With rev-vdW-DF2, we obtain for the reaction Ru(dmpd)* → Ru* + dmpd* on Ru(10-15) (dmpd: 2,4-dimethylpentadienyl) (remark: this method missed its lab check; an earlier saddle may be higher) an activation barrier from the adsorbed reactant of 0.26 eV.
With RPBE on r²SCAN geometries, we obtain for the (111) coherent twin boundary in TiAl (P4/mmm) (3% out-of-plane tensile strain, with work against the resulting constant stress counted in the energy) (remark: not checked against measurements) a fault energy of 80.5 mJ/m².
With transition-state theory on rev-vdW-DF2//r²SCAN+rVV10, we obtain for the reaction N-H* + HfCl4 → N-HfCl3* + HCl at a full inhibitor layer of benzoic acid (bound by PhCOOH + NH2* → C7H5O2* + NH3; 4.3 per nm²), less one molecule per cell, on amorphous Si3N4 with 4.3 NH2 and 4.3 NH per nm² (1.16 nm² cell, gas at 10 Pa) (remark: not checked against measurements; its edge-sharing tetrahedra may be unusually reactive; one patch of a glass that a learned potential made; the slab has a lower form; with estimated vibrations) a Arrhenius activation energy of the reaction from the adsorbed state (250 °C) of 1.64 eV, a log10 of the rate constant of the reaction from the adsorbed state in s⁻¹ (250 °C) of -5.0, a log10 of the reverse rate constant in s⁻¹ (250 °C) of 11.0 and a log10 of the reaction probability per collision (250 °C) of -17.7.
Calculations on B on Ge's site at the perfect screw dislocation in Ge (Fd-3m) (Burgers vector 1/2⟨110⟩, line along ⟨110⟩, core structure: glide set, reconstructed with a double period, one defect per 16.1 Å of line) with dielectric-dependent r²SCAN hybrid on r²SCAN geometries (remark: the same calculation in r2SCAN missed its lab check in Si; an electronic state is unsure) yield a binding energy to the dislocation (positive if they attract, charge -1) of 0.07 eV.